Computed values

formula  space group  case  theory  result
1T-NbS2  P-3m1  -  PBEsol+DMFT  max. long-lived d moment (PM state) 0.136 Bohr magnetons; highest instantaneous on-site magnetic moment of the d electrons 1.677 Bohr magnetons; quasiparticle mass enhancement factor m*/mb 1.104
Sn3Mn3Se2Te4  P3m1  -  r2SCAN meta-GGA  density of electronic states g(E) within roughly 0.4 eV on either side of the Fermi level 0.232 states/eV per atom; spin polarization ratio near the Fermi energy 14.94 %; largest local magnetic moment (spin contribution) 4.391 Bohr magnetons
Sc3Y2Al2N7  R3m  -  DFT (PBEsol)  formation enthalpy -1.66 eV per atom
Bi2Ge2O7  Fd-3m  +2.4% uniaxial strain along [001]  r2SCAN meta-GGA  average electron effective mass 0.55 m0